Simulation summary

Crystal	Symmetry	Theory	Resistivity times mean free path along worst axis [×10⁻¹⁶ Ω m²]
Sr₂Ga₅Sn	Cmcm, orthorhombic	r²SCAN	40.3